Simulation summary

- monolayer GaInS2Se in the α-In2Se3 structure (bottom to top: S-Ga-Se-In-S), the polar form is the one with its fourfold metal below, uniform polarization reversal at fixed lattice, at the transition state: r2SCAN+rVV10 (remark: not checked against measurements) min. Ga-S bond length (Ga CN 6) 2.40 Å, max d(Ga-S) for CN(Ga) = 6 2.46 Å, min. Ga-Se bond length (Ga CN 6) 2.63 Å, max d(Ga-Se) for CN(Ga) = 6 2.88 Å, min. In-S bond length (In CN 4) 2.48 Å, max d(In-S) for CN(In) = 4 2.51 Å